1. cleavage of (CH₃)₃CNH₂* into CH₃C(CH₂)(CH₃)NH₂* and H* on the (0001) face of ruthenium predosed with 1.9 chd per square nanometre, 1.59 nm² cell, chd: 1,3-cyclohexadiene: RPBE//rev-vdW-DF2 (remark: the clean surface's cell may differ in width) energy of the transition state less that on the clean surface, both relative to the gas 0.69 eV
2. reaction MoCp2Cl2* + H* → MoCpCl2* + CpH* on Mo(110) precovered with 11.4 H per nm², 1.75 nm² cell: RPBE//rev-vdW-DF2 (remark: the clean surface was searched harder than the layer; only an estimate, as no saddle converged; it binds differently on the clean surface; the clean surface's cell may differ in width; the clean surface's value is doubtful) energy of the transition state less that on the clean surface, both relative to the gas 0.76 eV